MoRuCo (Amm2), +1% biaxial strain in the (001) plane / PBEsol / density of states within about 0.2 eV of the Fermi level 1.039 states/eV per atom / energy relative to the unstrained cell 4.284 meV/atom / mean in-plane stress, positive in tension 5.198 GPa
Zr2GePTe2 (P-4m2) / rSCAN / density of states within about 0.2 eV of the Fermi level 0.235 states/eV per atom
In2ScPd3 (P4/mmm) / HSE06 / density of states within about 0.2 eV of the Fermi level 0.298 states/eV per atom
δ-Pd2Al3 / WC / density of states within about 0.2 eV of the Fermi level 0.231 states/eV per atom
Ti2TaFe (I4/mmm) / PBEsol / density of states within about 0.2 eV of the Fermi level 1.139 states/eV per atom / spin polarisation near the Fermi level 1.41 % / largest spin moment on one atom 0.180 μB
HfNb2WC3 (R3m), P = 1.5 GPa / SOGGA11 / density of states within about 0.2 eV of the Fermi level 0.365 states/eV per atom
CaAu2 (P6/mmm) / PBEsol / density of states within about 0.2 eV of the Fermi level 0.296 states/eV per atom / shear modulus (Hill average) 19.02 GPa / Young's modulus (Hill average) 52.34 GPa / elastic constant C11 143.6 GPa / elastic constant C12 119.1 GPa / elastic constant C13 40.31 GPa
ZrAu4 (I4/m), (001) in-plane biaxial strain of +1% / optB86b-vdW / density of states within about 0.2 eV of the Fermi level 0.385 states/eV per atom
LaPd3B (Pm-3m) / r2SCAN / density of states within about 0.2 eV of the Fermi level 0.794 states/eV per atom
K2BaIrO5 (Immm), +1% biaxial strain in the (001) plane, other dimensions held / PBEsol / density of states within about 0.2 eV of the Fermi level 0.752 states/eV per atom / energy relative to the unstrained cell 2.011 meV/atom / mean in-plane stress, positive in tension 2.298 GPa
La4PtNi2Pd (Pmm2) / PBEsol / density of states within about 0.2 eV of the Fermi level 0.770 states/eV per atom
HfMnIr2 (Fm-3m) / r2SCAN+rVV10 / density of states within about 0.2 eV of the Fermi level 0.228 states/eV per atom / mean Fermi velocity 4.579 10⁵ m/s / spin polarisation near the Fermi level 73.14 % / largest spin moment on one atom 4.140 μB